Simulation summary

| crystal | space group | functional | remark | result |
|---|---|---|---|---|
| RuHgTlCl<sub>6</sub> | C2 | r2SCAN+rVV10 | - | b-axis hole mass m<sub>h</sub>,b 1.5 mₑ; hole effective mass at 4° from the c axis 1.7 mₑ; hole eff. mass (4° from bc-plane normal) 3.8 mₑ |
| ScSi<sub>2</sub> | Cmcm | r2SCAN meta-GGA | metallic, and in good metals electrons carry most of the heat | electronic contribution to the thermal conductivity at room temperature (Wiedemann–Franz law) 43 W/m·K; bulk-to-shear modulus ratio 1.26; longitudinal sound velocity 7.61 km/s; transverse sound velocity 4.73 km/s; average sound speed v<sub>avg</sub> 5.21 km/s; Θ<sub>D</sub> 605 K; minimum phonon thermal conductivity 1.4 W/m·K |